Simulation summary

RbCsSe (P4/nmm) / TASK (remark: doubtful) / hole conductivity effective mass (directional harmonic mean): 2.646 m₀
Cr2Sn3Ge (Amm2) / DFT (PBEsol) (remark: doubtful: it relaxed to a cell whose proportions differ from the given one's by over 8%) / formation energy: 0.28 eV/atom